Calculated properties

formula; symmetry; case; theory; remark; result
CrRh2; P-62m; (10-10) surface, 18.4 Å film; PBEsol; -; "density of states within about 0.2 eV of the Fermi level 1.238 states/eV per atom; spin polarisation near the Fermi level 6.42 %; largest spin moment on one atom 2.272 μB"
tetragonal YRhAl5; No. 123; neutral He interstitial (He_i), supercell size: 56 atoms, reference: pure elements; LDA; doubtful: it includes the strain energy of another functional's geometry; formation energy 1.01 eV
tetragonal PbSn4Te5; No. 87; -; r²SCAN; -; formation energy -0.31 eV/atom
rhombohedral MoSiC2; No. 160; -; r²SCAN; doubtful: the average over energy may be far from the value at the Fermi level itself, and can even change the other way; density of states within about 0.4 eV of the Fermi level 0.451 states/eV per atom
Mg2InN; R-3m; (11-20) surface, 8.0 Å film; r²SCAN; -; surface energy 1.16 J/m2
alpha-molybdenum diboride; -; Y substituting for Mo (Y_Mo), substitution level 1/8; optPBE-vdW; -; density of states within about 0.4 eV of the Fermi level 0.466 states/eV per atom
hexagonal ScCu5; No. 191; Pd substituting for Cu (Pd_Cu) (6-fold site), 6.67% Pd-doped; vdW-DF3-opt1; -; density of states within about 0.4 eV of the Fermi level 0.555 states/eV per atom
monoclinic Al5P4As; No. 8; -; MACE-MPA-0 (machine-learned potential); -; elastic Debye temperature 488.3 K
rhombohedral CaNi4O8; No. 166; -; BEEF-vdW; -; "density of states within about 0.4 eV of the Fermi level 0.568 states/eV per atom; spin polarisation near the Fermi level 25.16 %; largest spin moment on one atom 1.404 μB"
monoclinic Y2MgZn23; No. 8; -; r²SCAN; -; density of states within about 0.4 eV of the Fermi level 0.212 states/eV per atom
tetragonal Fe4CoPdNi2; No. 107; (100) surface plane, d_slab = 9.0 Å; LDA; doubtful: it includes the strain energy of another functional's geometry; surface energy 3.08 J/m2
carlfriesite (CaTe3O8); -; P substituting for O (P_O) (site 2 of 4), substitution level 1/16; MGGAC; -; "net spin moment of the cell 1.002 μB; largest spin moment on one atom 0.343 μB"